Calculated properties

Formula, Case, Functional, Remark, Defect segregation energy with respect to bulk TiSi2 (negative = bound) [eV]
diffusion of the pair of substitutional As and a vacancy on Si sites along the coherent interface of C54 TiSi2(001) with O-terminated α-quartz SiO2(0001), "supercell of 1:1 surface unit cells, 0.1° in-plane rotation, -2.9% and -3.4% strain applied to SiO2, indexed with a < b < c", RPBE, the same calculation in r2SCAN missed its lab check; an idealized interface, -2.40
O_i migration along the (131) twin boundary of C54-phase TiSi2, a < b < c, GGA-PBEsol, not checked against measurements, -1.18